Within r²SCAN+rVV10 on rescaled PBEsol geometries, (0001) cleavage with Y replacing Co atoms at the fracture plane in cobalt metal (Co) [#194] (1 Y per 4 primitive in-plane unit cells (planar density 4.78 × 10¹⁴ cm⁻²), electrically neutral cell, fracture plane between layers initially 1.98 Å apart) (remark: not checked against measurements) is found to have a rigid ΔW_sep per Y atom (doped minus pure crystal) of -0.87 eV, a peak tensile stress in unrelaxed cleavage, approximated by the stress at PBEsol's peak-stress opening of 28.6 GPa and a relative change in maximum cleavage stress compared with the pristine crystal, estimated at the PBEsol peak-stress separation of -22.3 %.